DFT results

Formula & Space group & System & Method & Calculated band gap [eV] \\
\hline
In3Ga2N4As & R3m & +2.25% uniaxial strain along [0001], other dimensions held & DFT-r2SCAN & 0.00 \\
SrNiRuGe2 & I-4m2 & - & HISS & 0.00 \\
Sn4S2SeTe & C2/m & - & DFT-HSE06 & 0.00 \\
Ca2Cu4SeS3 & Cm & - & r²SCAN+rVV10 & 1.48 \\